First-principles data

gas-phase reaction [La(SMe)3]2 → 2 La(SMe)3
functional: a collision-limit estimate on ωB97M-V//PBE0-D3(BJ)
remark: not checked against measurements
upper-bound log10 k(p→∞) at 200 °C, with k in s⁻¹: -11.3
upper-bound log10 k(p→∞) at 300 °C, with k in s⁻¹: -6.0
upper-bound log10 k(p→∞) at 400 °C, with k in s⁻¹: -2.3

dissociation of adsorbed CH2CH(C)O into adsorbed CHCH(C)O and H on Rh(211)
functional: harmonic transition-state theory on rev-vdW-DF2
remark: this method missed its lab check on barriers
log10(k1/s⁻¹), forward step, T = 200 °C: 4.9
log10(k1/s⁻¹), forward step, T = 300 °C: 6.4
log10(k1/s⁻¹), forward step, T = 400 °C: 7.4
log10 of the site-normalized backward rate constant in s⁻¹ at unit coverages, 300 °C: 6.9

amorphous InGaZnO4 of low density (5.53 g/cm³), O atom (bonded to 1 In and 3 Zn; 3.67 Å from the defect) at interstitial H (charge -1; as a hydroxyl; nearest metals In at 2.5 Å, Ga at 2.5 Å, Ga at 2.6 Å, Zn at 2.6 Å and In at 3.1 Å)
functional: r²SCAN
remark: not checked against measurements; a learned potential made the glass; metals trap two of the electrons, and in HSE06 such forms are almost never as stable as charge +1; includes a lasting rearrangement of the glass; without the cell's charged background, about 0.2 eV higher per unit of positive charge; with the core hole its sign may differ
initial-state O 1s core-level binding energy shift relative to the O average in the defect-free film: 0.09 eV
ΔEB(O 1s, initial state) with respect to the same site in the defect-free cell: -0.15 eV

amorphous In2O3 (a-In2O3), O atom (neighbours In at 2.08 Å (which has 6 O), In at 2.13 Å (6 O), In at 2.27 Å (5 O), In at 2.29 Å (6 O)), quenched, defect-free, sample ID 4
functional: r²SCAN
remark: not checked against measurements; a learned potential made the glass
initial-state O 1s core-level binding energy shift relative to the O average in the defect-free film: 0.21 eV